{"compound": "slab model of the orthorhombic Pca21 Hf0.5Zr0.5O2 (011) surface (free-standing, 8 cation layers)", "system": "polar axis c, Hf and Zr in alternate planes, with 1 × (O added as a peroxide) on each face per 37 Å² cell, faces named by its polarization as cut", "method": "one-shot HSE06 on r2SCAN+rVV10 orbitals and geometries", "remark": "not checked against measurements; the film left that phase as it relaxed, and what it became depends on the search", "surface excess energy per unit area relative to the parent crystal and gaseous O2 at 0 K, averaged over both sides [J m-2]": 1.349, "relative energy (references: bulk monoclinic P21/c and free O2, 0 K) [meV per cation]": 460.7}
{"compound": "Ge(111) surface with each topmost Ge atom bonded to one H atom", "system": "etch step (*Ge)GeH(OH)2 + HF(g) + H2O(g) → *GeH + GeHF(OH)2(g) + H2O(g) (HF breaking the last Ge-Ge back bond, with H2O as the proton's relay), in-plane cell area of 1.25 nm²", "method": "RPBE//r2SCAN+rVV10", "remark": "not checked against measurements", "energy of co-adsorption of both molecules prior to reaction (exothermic negative) [eV]": -0.62, "E_rxn (non-interacting products minus non-interacting reactants) [eV]": -0.37, "energy change on forming the adsorbed products from the separated reactants [eV]": -0.29, "total desorption energy of the two gaseous products [eV]": -0.08}
{"compound": "clean Ru(0001)", "system": "band of the torsion of CH3 bonded to C (the lower in wavenumber of 2 such; one mode per cell) at the reacting site after the step SiH3(NiPr2) → SiH3* + NiPr2*, simulation cell of 1.0 nm²", "method": "GGA-PBEsol", "remark": "not checked against measurements; the product may have lower forms", "IR band intensity per simulation cell (electric field along the surface normal) [km/mol]": 0.8}
{"compound": "the reaction N2H4* → 2 NH2* on Mo(110) precovered with 2.3 (EtCp) per nm²", "system": "1.75 nm² cell", "method": "harmonic transition-state theory on r2SCAN+rVV10//rev-vdW-DF2", "remark": "the same calculation in rev-vdW-DF2 missed its lab check on clean surfaces' barriers", "log10 of the rate constant of the forward reaction in s⁻¹ at 200 °C": 10.1, "log10 of the rate constant of the forward reaction in s⁻¹ at 300 °C": 10.7, "log10 of the rate constant of the forward reaction in s⁻¹ at 400 °C": 11.1, "log10(k_rev/s⁻¹) at 300 °C, per site at unit coverages": -16.4}
{"compound": "4H-SiC", "space_group": "P63mc", "system": "interstitial Au, 4H polytype, charge +2, spin 1/2, about Cs symmetry, nucleus: Si with 4 C at 1.83 to 1.90 Å, 1.83 Å from the atom with the most spin", "method": "r2SCAN on HSE06 geometries", "remark": "the isotropic part lacks core polarization", "isotropic hyperfine constant a(²⁹Si) [MHz]": 20.1, "²⁹Si anisotropic HFCC A_aniso (A∥ = A_iso + 2A_aniso) [MHz]": 0.12}
{"compound": "amorphous InGaZnO_x (In/Ga/Zn molar ratio 4/1/1)", "system": "In atom (neighbours O at 2.07, 2.11, 2.22, 2.22, 2.26 and 2.30 Å; nearest metal Ga at 3.06 Å; 2.69 Å from the defect) at interstitial H (charge +1; as a hydroxyl; nearest metals In at 2.4 Å, In at 2.6 Å, In at 2.7 Å, Ga at 2.8 Å and Ga at 2.8 Å)", "method": "r²SCAN", "remark": "such values missed their lab check, which had only other elements; a learned potential made the glass; includes a lasting rearrangement of the glass", "¹¹⁵In C_Q [MHz]": 141, "EFG tensor asymmetry": 0.80}
{"compound": "α-cristobalite SiO2(101) with single silanols (one OH per surface Si) at 4.9 per nm²", "system": "reaction O-Mn(iPr-amd)* + NH3 → O-Mn(NH2)* + HiPr-amd (co-reactant's ligand exchange; following O-H* + Mn(iPr-amd)2 → O-Mn(iPr-amd)* + HiPr-amd; the grafted Mn is bonded to one O and one OH of the surface; iPr-amd = N,N'-diisopropylacetamidinato), surface supercell of 1.63 nm²", "method": "transition-state theory on RPBE//r2SCAN+rVV10", "remark": "r2SCAN+rVV10 missed its lab check on barriers; a barrierless path may exist", "lg(r/s⁻¹) per free surface site, gas → TS, 1 Torr, 100 °C": -3.3, "lg(r/s⁻¹) per free surface site, gas → TS, 1 Torr, 200 °C": -2.2, "lg(r/s⁻¹) per free surface site, gas → TS, 1 Torr, 300 °C": -1.5, "lg(r/s⁻¹) per free surface site, gas → TS, 1 Torr, 400 °C": -0.9, "log10 of the rate constant in s⁻¹ from the adsorbed state at 100 °C": 0.8, "log10 of the rate constant in s⁻¹ from the adsorbed state at 200 °C": 3.2}
{"compound": "the reaction Al(N(CH3)2)3* + ZrF4* → Al(N(CH3)2)3F* + ZrF3* on Al-terminated D023-ZrAl3(110)", "method": "RPBE//rev-vdW-DF2", "remark": "this method puts whole depositions too far uphill", "reaction energy with each species adsorbed separately [eV]": 0.88}
{"compound": "amorphous In2O3", "system": "In atom (neighbours O at 2.10, 2.11, 2.12 and 2.16 Å; H at 1.99 Å; nearest metal In at 3.09 Å; 1.99 Å from the defect) at an O vacancy holding two H (charge 0; as two H on metals; the missing O was bonded to 4 In; nearest metals In at 2.0 Å, In at 2.2 Å, In at 2.3 Å, In at 2.4 Å and In at 3.3 Å)", "method": "r²SCAN", "remark": "not checked against measurements; a learned potential made the glass; with the core hole its sign may differ", "initial-state contribution to the In 1s binding energy shift from the average over In atoms in the defect-free film [eV]": 0.49, "defect-induced initial-state shift in the In 1s binding energy of the same atom [eV]": 0.23}
{"compound": "CMo", "space_group": "P-6m2, #187", "system": "Mn diffusion via vacancies, substituting for C, as a complex with a vacant C site", "method": "r²SCAN", "remark": "this method missed its lab check", "Q at fixed vacancy concentration [eV]": 2.39}
{"compound": "NTi", "space_group": "Fm-3m, #225", "system": "tensile axis ∥ [221], all other σij = 0", "method": "r²SCAN", "remark": "past the first instability in r2SCAN", "lateral strain normal to both the tensile axis and [1-10] at 12.5% elongation [%]": -2.3}
{"compound": "amorphous In-Ga-O with In:Ga = 2:1", "system": "O atom (bonded to 4 In; 2.86 Å from the defect) at interstitial H (charge -1; as a hydroxyl; nearest metals In at 2.6 Å, In at 2.6 Å, Ga at 2.8 Å, Ga at 2.9 Å and In at 2.9 Å)", "method": "LAK on r2SCAN geometries", "remark": "such values missed their lab check; a learned potential made the glass; it may ionize in a larger cell; metals trap two of the electrons, and in HSE06 such forms are almost never as stable as charge +1; includes a lasting rearrangement of the glass", "¹⁷O QCC (C_Q) [MHz]": 1.88}